Formula  Space group  Case  Method  Remark  Result
luzonite-type Ga3AlAs4  -  Ru interstitial, ordered alloy, chemical potentials referenced to the elemental phases  rev-vdW-DF2 with HSE06 band edges  a lower state may be missing; not checked against measurements  formation energy with Fermi level in mid gap 2.99 eV; most stable charge with Fermi level in mid gap 0.00 e
cristobalite-like GeSe2  I-42d  Bi on Se's site, with the pure elements as reservoirs  HSE  not checked against measurements  formation energy with Fermi level in mid gap 1.39 eV; most stable charge with Fermi level in mid gap 0.00 e; formation energy with Fermi level at valence band top (charge +3) 0.27 eV; formation energy with Fermi level at valence band top (charge +1) 0.31 eV; formation energy with Fermi level at valence band top (charge 0) 1.39 eV; formation energy with Fermi level at valence band top (charge -1) 3.16 eV
ferroelectric LiNbO3  R3c  As on Li's site, with the pure elements as reservoirs  HSE  not checked against measurements  formation energy with Fermi level in mid gap 1.47 eV; most stable charge with Fermi level in mid gap 4 e; formation energy with Fermi level at valence band top (charge +4) -8.79 eV; formation energy with Fermi level at valence band top (charge +2) -2.61 eV
Al4Sb3As  P-43m  Rh on Al's site, an ordered alloy, with the pure elements as reservoirs  rev-vdW-DF2 with HSE06 band edges  a lower state may be missing; not checked against measurements  formation energy with Fermi level in mid gap 1.69 eV; most stable charge with Fermi level in mid gap 0.00 e
clausthalite (lead(II) selenide)  -  B atom occupying a Pb lattice site, atoms exchanged with reservoirs of the pure elements  HSE  not checked against measurements  formation energy with Fermi level in mid gap 2.09 eV; most stable charge with Fermi level in mid gap 1 e; formation energy with Fermi level at valence band top (charge +1) 1.73 eV
sphalerite (zinc(II) sulfide)  -  Cu interstitial, atoms exchanged with reservoirs of the pure elements  r²SCAN with HSE06 band edges  a lower state may be missing; not checked against measurements  formation energy with Fermi level in mid gap 1.52 eV; most stable charge with Fermi level in mid gap 1 e
hafnium orthosilicate (HfSiO4)  I41/amd  As interstitial, atoms exchanged with reservoirs of the pure elements  r²SCAN with HSE06 band edges  a lower state may be missing; not checked against measurements  formation energy with Fermi level in mid gap 8.42 eV; most stable charge with Fermi level in mid gap 1 e
GaAl3P4  P-43m  Si atom occupying a Ga lattice site, ordered alloy, chemical potentials referenced to the elemental phases  HSE  not checked against measurements  formation energy with Fermi level in mid gap 0.66 eV; most stable charge with Fermi level in mid gap 1 e; formation energy with Fermi level at valence band top (charge +1) -0.49 eV
InAl3As4  P-43m  vanadium atom occupying an In lattice site, ordered alloy, chemical potentials referenced to the elemental phases  r²SCAN with HSE06 band edges  not checked against measurements  formation energy with Fermi level in mid gap 0.70 eV; most stable charge with Fermi level in mid gap 0.00 e
rutile MgF2  P42/mnm  Nb on Mg's site, with the pure elements as reservoirs  HSE  a hybrid suits this metal reservoir poorly; not checked against measurements  formation energy with Fermi level in mid gap 3.17 eV; most stable charge with Fermi level in mid gap 1 e; formation energy with Fermi level at valence band top (charge +3) -7.76 eV; formation energy with Fermi level at valence band top (charge +2) -5.72 eV; formation energy with Fermi level at valence band top (charge +1) -1.57 eV; formation energy with Fermi level at valence band top (charge 0) 5.00 eV
AlSb  F-43m  Ir on Al's site, in the growth that favours it most, with chemical potentials relative to the elements of -1.59 eV for Ir and -0.48 eV for Al  r²SCAN+rVV10 with HSE06 band edges  not checked against measurements  formation energy with Fermi level in mid gap 3.71 eV
1T-HfS2  P-3m1  Ba on Hf's site, with the pure elements as reservoirs  r²SCAN+rVV10 with HSE06 band edges  not checked against measurements  formation energy with Fermi level in mid gap 3.04 eV; most stable charge with Fermi level in mid gap 0.00 e